Simulation summary

According to rev-vdW-DF2, Na3LaAc2Te6 (C2/m) (remark: doubtful: it includes the strain energy of another functional's geometry) has a ΔH<sub>f</sub> of -1.40 eV atom⁻¹. At the DFT-r2SCAN level, monoclinic lanthanum scandate (P2<sub>1</sub>/m) shows a ΔH<sub>f</sub> of -3.74 eV atom⁻¹. According to DFT-PBEsol, monoclinic Cu<sub>2</sub>MgSiSeTe<sub>3</sub> (Cm) has a ΔH<sub>f</sub> of -0.30 eV atom⁻¹. According to DFT (LDA), orthorhombic InNaSeTe (I2<sub>1</sub>2<sub>1</sub>2<sub>1</sub>) (remark: doubtful: it includes the strain energy of another functional's geometry) has a ΔH<sub>f</sub> of -0.63 eV atom⁻¹.